Calculations on Rb2ZnCrS4 (space group Fddd) with HSE06 yield a theoretical min. direct gap of 2.37 eV.
Calculations on Ce1 Cl6 Cs1 Na1 (space group #163) with HSE06 yield a theoretical min. direct gap of 3.34 eV and a theoretical E<sub>gap</sub> with SO coupling of 3.25 eV.